DFT results

beta-sodium bisulfate was studied in r²SCAN, where its formation energy equals -1.66 eV/atom. In experiments on NaHSO4 (P-1), the formation enthalpy is -1126 kJ/mol (298 K).